DFT results

* AlVTa2Hf2C4 (No. 194): r2SCAN average volume per atom 12.7 Å³/atom
* HgDy4 (No. 139): r2SCAN average volume per atom 29.0 Å³/atom